Calculations on the (001) surface of Ag2Te3 (Immm) (14.9 Å film) with MS-B86bl yield a work function Φ of 4.88 eV.

Calculations on a neutral vacancy on the N sublattice (next to 4 In and 2 Sc) in YSc3In2N6 (P2/m) (24-atom supercell, referenced to the pure elements) with PBEsol yield a defect formation energy of 1.72 eV.

Calculations on the PtPdIn (010) surface (C2/m) (6.2-Å-thick slab) with PET-OMat-S (machine-learned potential) yield an E_surf of 1.21 J/m^2.

Calculations on a (110)-oriented film of LaCu2SnSb (t_film ≈ 9 Å, surface ∥ parent {100}_tet, Ag replacing the outermost Cu) with HSE06 yield a theoretical band gap E_g of 0.00 eV.

With HSE06, we obtain for a neutral Ge-on-In antisite in InNiGe (F-43m) (24-atom cell, from the pure elements) (remark: doubtful: it includes the strain energy of another functional's geometry) a defect formation energy of 0.03 eV.

Calculations on the CsRbPdS2 (010) surface (Imm2) (11.0-Å-thick slab) with HSE06 yield an ionization potential of 4.46 eV.

With PBEsol, we obtain for K2PbGe2Se4 (C2/m) a volume of 27.4 Å³ per atom.

With r2SCAN, we obtain for Al5P3Sb2 (Imm2) a volume of 23.7 Å³ per atom.

Calculations on Ga5As3Sb2 (I-4m2) with HSE06 yield a theoretical min. direct gap of 0.686 eV. In the lab, GaAs0.6Sb0.4 (alloy, F-43m) shows a band gap of 0.95 eV (298 K, E0 transition; flash-evaporated films and bulk samples, optical measurement).

Calculations on the (11-20) surface of CaHgBr2 (R-3m) (6.2 Å film) with PBEsol yield an ionization potential of 5.46 eV.

With MACE-MPA-0 (machine-learned potential), we obtain for La2FeCoGe4 (Pm) a volume of 19.7 Å³ per atom.

Calculations on the (110) surface of Sr3CaS4 (P4/mmm) (5.9 Å film) with HISS yield a theoretical band gap E_g of 4.24 eV.

Calculations on ZrMn6AlSn5 (P-6m2) with SevenNet-0 (machine-learned potential) yield an E_f of -0.16 eV per atom.

Calculations on the ZrCuGaSe3 (110) surface (Cmcm) (10.8-Å-thick slab) with r2SCAN yield a conduction band minimum below the vacuum level of 4.22 eV.

Calculations on a neutral O vacancy (site 1 of 2) in SiO2 (Im-3m) (24-atom cell, Si-rich) with PET-OMAD-S+D3(BJ) (machine-learned potential) yield a defect formation energy of 1.77 eV.

With PBEsol, we obtain for a neutral vacancy on the Ga sublattice (site 1 of 4) in In4Ga4P7As (P1) (32-atom simulation cell) an average nearest-neighbor outward relaxation at the defect site of -0.227 Å and a largest displacement magnitude among host-lattice atoms of 0.485 Å.

Calculations on a neutral interstitial O atom in Ga2Al5As7 (Imm2) (28-atom simulation cell) with GW (G0W0 from PBEsol) yield a theoretical widest gap in the density of states around E_F of 1.837 eV and a theoretical energy gap between occupied and unoccupied states of 1.837 eV.

With r2SCAN, we obtain for Sc5Ir4Pd (P4/mmm) a volume of 16.9 Å³ per atom.

Calculations on PdAuAgIn (P42/mmc) with HSE06 yield a density of states N(E) averaged over approximately E_F ± 0.4 eV of 0.296 states/eV per atom.

With PBEsol, we obtain for the La8AgCu2 (110) surface (C2/m) (14.8-Å-thick slab) a work function Φ of 2.76 eV.

Calculations on the MgNi4P2 (11-20) surface (R-3m) (9.4-Å-thick slab) with r2SCAN+rVV10 yield a work function Φ of 4.77 eV.

With PBEsol, we obtain for the In2Se (001) surface (C2/m) (12.2-Å-thick slab) an E_surf of 0.36 J/m^2.

With SG4, we obtain for the TaO2 (001) surface (P21/c) (7.6-Å-thick slab) a density of states N(E) averaged over approximately E_F ± 0.2 eV of 0.343 states/eV per atom.

With r2SCAN, we obtain for Cu replacing Ag in Mg4La5Ag (P4/mmm) (substitution level 1/4) a substitution energy of 0.42 eV.